Computed values

With the RPA on parting layers (on PBEsol's orbitals, with r²SCAN+rVV10's spacing and relaxation), we obtain for HO2Tl (space group Cmc21) an exfoliation energy by the RPA of 44.9 meV/Å². Calculations on VTeO4F (space group P21) with the RPA on parting layers (on PBEsol's orbitals, with r²SCAN+rVV10's spacing and relaxation) yield an exfoliation energy by the RPA of 25.2 meV/Å². Calculations on IO5V (space group P2) with the RPA on parting layers (on PBEsol's orbitals, with r²SCAN+D4's spacing and relaxation) yield an exfoliation energy by the RPA of 32.1 meV/Å².